Computed values

## monoclinic Hg3RbBr7 [C2/m]
r2SCAN+rVV10 results
formation energy: -0.80 eV/atom